Simulation summary

Formula; Theory; Remark; Grain-boundary energy, γGB [J/m²]
(21-34) twin interface in Hf (hcp); RPBE; the same calculation in r2SCAN missed its lab check; 0.890